Calculated properties

## a single Cu adatom on Cu(100) under 1.5% of biaxial tension
DFT-PBEsol results
remark: not checked against measurements
Ed (hopping, easiest direction): 0.666 eV
surface exchange barrier: 0.756 eV

## amorphous In-Zn oxide (In:Zn = 1:2), Zn atom (bonded to 4 O at 1.94 to 2.13 Å), defect-free, quenched sample 1
HSE06 on r2SCAN geometries results
remark: such values missed their lab check; a learned potential made the glass
electric quadrupole interaction constant C_Q(⁶⁷Zn): 23.5 MHz

## cubic Ag (elemental silver) (Fm-3m, cubic), free-standing 1.42 nm thick (111) film, 6 ML thick
DFT-r2SCAN results
relaxed interlayer distance between layers 1 and 2 from the top: 2.355 Å
relaxed interlayer distance between layers 2 and 3 from the top: 2.353 Å
relaxed interlayer distance between layers 3 and 4 from the top: 2.350 Å

## aqueous conversion of [Hf(C6H4O2)(OH)3(H2O)]⁻ (distorted octahedral, singlet, ligand bound by 2 phenolic O) to [Hf(C6H4O2)(OH)3(H2O)2]⁻ (pentagonal bipyramidal, singlet, ligand bound by 2 phenolic O), balanced by liquid water; ligand, in any protonation state: catecholate
ωB97M-V/SMD//B3LYP-D4 with no outer waters results
remark: not checked against measurements
standard Gibbs energy change at 25 °C: 21.0 kJ/mol

## cubic CoSi2 (cobalt disilicide) (Fm-3m, cubic), manganese incorporated on the cobalt sublattice
DFT-PBEsol results
μ_Mn of the defect atom (local, > 0 if aligned with the cell moment): 1.17 Bohr magnetons

## gas-phase reaction MoOF4 + SiF(OH)(OSiH3)2 → MoO(OSiF(OSiH3)2)F3 + HF, second reactant: a molecular model of a silanol beside a fluoride; surface modeled: silica
ωB97X-D3(BJ) results
remark: the new group bends back onto the metal, which a surface may not allow
length of the newly formed Mo–O bond in the first product: 1.85 Å
MBO of the newly formed Mo–O bond in product 1: 0.95
partial atomic charge (Hirshfeld) on Mo in product 1: 1.07 e

## amorphous In-Ga-Zn-O (In:Ga:Zn = 4:2:3), In atom (neighbours O at 2.04, 2.18, 2.20, 2.24, 2.31 and 2.31 Å; nearest metal Zn at 3.18 Å; 5.31 Å from the defect) at an O vacancy (charge +1; the missing O was bonded to 1 In, 1 Ga and 1 Zn; nearest metals Ga at 1.9 Å, Zn at 2.3 Å, In at 2.6 Å, Zn at 3.0 Å and In at 3.5 Å)
HSE06 on r2SCAN geometries results
remark: not checked against measurements; a learned potential made the glass; it may ionize in a larger cell; this method's Ga and In couplings were 30 to 70% too small in two measured radicals; the isotropic part lacks core polarization; this form is never the stable one in HSE06
isotropic hyperfine constant A_iso of ¹¹⁵In: 75.2 MHz
¹¹⁵In hyperfine coupling tensor principal component (smallest in magnitude): 72.3 MHz
principal value of A(¹¹⁵In) with the second-largest magnitude: 72.7 MHz
principal hyperfine parameter Aii of ¹¹⁵In (largest in magnitude): 80.6 MHz

## RuAl thermal ALD (RuCl4/purge/Al(N(CH3)2)3/purge/H2/purge) on the Al-terminated (100) surface of RuAl, doses: 10 Pa for 2 s then 100 Pa for 10 s then 100 Pa for 10 s, with 5 s purges
a mean-field microkinetic model on r2SCAN+rVV10//rev-vdW-DF2 (worse than guessing on published processes) results
remark: this model missed its lab check; growth from the precursor alone may be false; the precursor may be bound too weakly, as this method favours another spin; no growth of RuAl, with solid C favoured; that may be false, as this functional puts deposition too far uphill
net growth per cycle of aluminum at a deposition temperature of 100 °C: 0.00 atoms/nm²
net growth per cycle of ruthenium at a deposition temperature of 100 °C: 0.00 atoms/nm²
net growth per cycle of aluminum at a deposition temperature of 200 °C: 0.00 atoms/nm²
net growth per cycle of ruthenium at a deposition temperature of 200 °C: 0.00 atoms/nm²

## bare rutile SnO2(110), ordered monolayer of the thiol C12H26S (R-SH → RS* + H*, R = dodecyl, H* on a surface anion)
rev-vdW-DF2 results
remark: not checked against measurements; sensitive to the slab's thickness; a small difference, which magnifies errors; at one density or more, the slab's gap closes, so charge may pass between its sides
reaction energy ΔEr per molecule inserted into the monolayer (from 3.11 to 4.66 molecules/nm², negative if downhill): -1.0 eV

## reaction TiCpCl3* + SiH3* → TiCpCl2* + SiH3Cl* on Si-terminated C54-TiSi2(111)
harmonic transition-state theory on RPBE//rev-vdW-DF2 results
remark: only an estimate, as no saddle converged
log10 of the forward rate constant in site⁻¹ s⁻¹ at 200 °C and unit coverages: 1.2
log10 of the forward rate constant in site⁻¹ s⁻¹ at 300 °C and unit coverages: 3.0
log10 of the forward rate constant in site⁻¹ s⁻¹ at 400 °C and unit coverages: 4.3

## loss of one H atom from adsorbed SiHCH3 to the Ru(0001) surface, leaving SiCH3* and H*
rev-vdW-DF2 results
remark: this method missed its lab check; a bond is so stretched that an adsorbate may be little more than its pieces
ETS − EIS, with the adsorbed reactant as initial state: 0.15 eV

## monoclinic ZrO2, space group P21/c, doped with chromium (18.8% of cation sites) and containing 4.69% compensating oxygen vacancies, zero pressure, one Zr26Cr6O61 SQS
DFT-r2SCAN results
remark: not checked against measurements
shortest pseudocubic lattice parameter: 5.128 Å
intermediate axis length of the pseudocubic unit cell: 5.135 Å
length of the longest pseudocubic cell edge: 5.295 Å

## reaction Al(iPr-amd)Cl* → AlCl* + iPr-amd* on Al/Ni-terminated NiAl(110), iPr-amd: N,N'-diisopropylacetamidinate
harmonic transition-state theory on rev-vdW-DF2 results
remark: this method missed its lab check on barriers; the saddle has no imaginary mode on a rigid slab; DFT didn't follow the whole path
base-10 logarithm of the forward reaction rate constant in s⁻¹ at 200 °C: 0.7
base-10 logarithm of the forward reaction rate constant in s⁻¹ at 300 °C: 2.5
base-10 logarithm of the forward reaction rate constant in s⁻¹ at 400 °C: 3.7
300 °C reverse rate constant per site at unit coverages, log10(k/s⁻¹): 8.1

## O2_i molecule in a-In-Ga-Zn-O at an In:Ga:Zn atomic ratio of 1:2:1, net charge 0, triplet molecular O2, not bound to a metal through either O
DFT-r2SCAN results
remark: a learned potential made the glass
d(O–O): 1.206 Å
harmonic frequency of the defect's highest localized mode with the host clamped: 1580 cm^-1
mean atoms-in-molecules (AIM) charge of that oxygen: -0.03 e

## isolated neutral F–Sn atom pair, lowest-energy state found, with respect to the isolated atoms
scalar-relativistic CCSD(T) results
remark: not checked against measurements
V(r = 0.5 Å): 902.9 eV
V(r = 0.6 Å): 506.5 eV
V(r = 0.7 Å): 299.3 eV
V(r = 0.8 Å): 185.1 eV
V(r = 0.9 Å): 117.8 eV
V(r = 1 Å): 73.87 eV

## ceria (cerium dioxide) (Fm-3m, cubic), niobium incorporated on the cerium sublattice
DFT-r2SCAN results
Bader charge of the Nb atom in charge state +1: 2.83 e